Computed values

NiFeV₂ in P4/mmm by r2SCAN meta-GGA -> magnetic moment per atom 0.45 Bohr magnetons per atom
Fe₂La₃ in C2/m by r2SCAN meta-GGA -> magnetic moment per atom 0.00 Bohr magnetons per atom
In₃Np in Pm3̄m by r2SCAN meta-GGA -> magnetic moment per atom 0.00 Bohr magnetons per atom
Cs2CoPd2Se4 in Fmmm by r2SCAN+rVV10 -> magnetic moment per atom 0.00 Bohr magnetons per atom
CuSrCs₂Br₆ in P4/mmm by r2SCAN+rVV10 -> magnetic moment per atom 0.00 Bohr magnetons per atom
UCuKTe₃ in Cmcm by r2SCAN+rVV10 -> magnetic moment per atom 0.00 Bohr magnetons per atom
Ti11Se4 in C2/m by r2SCAN meta-GGA -> magnetic moment per atom 0.00 Bohr magnetons per atom
NpCoSrO₅ in C2/c by r2SCAN+U -> magnetic moment per atom 0.50 Bohr magnetons per atom
ZrTi2Co in P4/mmm by r2SCAN meta-GGA -> magnetic moment per atom 0.24 Bohr magnetons per atom
ScZr3Zn8 in P3m1 by r2SCAN meta-GGA -> magnetic moment per atom 0.38 Bohr magnetons per atom
MnCoNaSe₃ in P2₁/m by r2SCAN meta-GGA -> magnetic moment per atom 0.00 Bohr magnetons per atom
NbFr₃F₇ in Cm by r2SCAN meta-GGA -> magnetic moment per atom 0.09 Bohr magnetons per atom
FeMnSc in Imma by r2SCAN meta-GGA -> magnetic moment per atom 0.00 Bohr magnetons per atom
Pd₈V₂Mg in C2/m by r2SCAN meta-GGA -> magnetic moment per atom 0.00 Bohr magnetons per atom
Cu₂La₅Ge in I4/mcm by r2SCAN meta-GGA -> magnetic moment per atom 0.09 Bohr magnetons per atom
Zn₄HfSc in F4̄3m by r2SCAN meta-GGA -> magnetic moment per atom 0.30 Bohr magnetons per atom